Calculated properties

compound & system & method & remark & change from the bulk in the spacing between cation layers 1 and 2 (counted from the polarization's positive face) [%] & change from the bulk in the spacing between cation layers 2 and 3 (counted from the polarization's positive face) [%] & change from the bulk in the spacing between cation layers 3 and 4 (counted from the polarization's positive face) [%] & change from the bulk in the spacing between cation layers 4 and 5 (counted from the polarization's positive face) [%] \\
\hline
a free-standing (111) film of 5 cation layers cut from polar orthorhombic (Pca21) ZrO2 & polar axis c, with 4 H2O taken up on each face per 46 Å² cell & r2SCAN+rVV10 & not checked against measurements & 1.0 & 0.7 & 0.7 & 0.2 \\